First-principles data

According to r2SCAN, La6ZnBi2 (P-62m) has a heat of formation of -0.63 eV/atom.
At the r2SCAN+D3(BJ) level, gallium(II) sulfide (Pnnm) (remark: doubtful: it includes the strain energy of another functional's geometry) shows a heat of formation of -0.76 eV/atom. Experimentally, GaS (P63/mmc) has a formation enthalpy of -46.4 kcal/mol (298 K, combustion calorimetry).
At the r2SCAN level, Ga8PAs6Sb (Cm) shows a heat of formation of -0.42 eV/atom.
According to PBEsol, MoMn2B4 (Immm) has a heat of formation of -0.53 eV/atom.
At the PET-MAD-S 1.6 (machine-learned potential) level, Sc3PTe (P2_1/m) shows a heat of formation of -1.26 eV/atom.
According to PBEsol, YZrCo2 (P4/mmm) has a heat of formation of -0.23 eV/atom.
At the r2SCAN-L level, NbVMoSi2 (Cmmm) (remark: doubtful: it includes the strain energy of another functional's geometry) shows a heat of formation of -0.43 eV/atom.
According to LDA, chalcopyrite cadmium germanium phosphide has a heat of formation of -0.07 eV/atom. Measurements on it find a formation enthalpy of -97.2 kJ/mol.
At the r2SCAN level, MoCoP (Pnma) shows a heat of formation of -0.57 eV/atom.
At the PBEsol level, Ni9PbGe2 (P-3m1) shows a heat of formation of -0.16 eV/atom.
At the BEEF-vdW level, In3Al2P2N2As (Pm) (remark: doubtful: it includes the strain energy of another functional's geometry) shows a heat of formation of -0.17 eV/atom.
At the r2SCAN level, Mg2AgPd3Al4 (P1) shows a heat of formation of -0.51 eV/atom.
At the r2SCAN level, La3AuZn2 (P4/mmm) shows a heat of formation of -0.51 eV/atom.
According to LAK, Sr3In2As4 (C2/m) (remark: doubtful: it includes the strain energy of another functional's geometry) has a heat of formation of -0.95 eV/atom.
At the r2SCAN+rVV10 level, hexagonal YGaO3 (P6_3cm) (remark: doubtful: it includes the strain energy of another functional's geometry) shows a heat of formation of -3.07 eV/atom.
At the PET-OMAD-S (machine-learned potential) level, In2GeSTe2 (P3m1) shows a heat of formation of -0.26 eV/atom.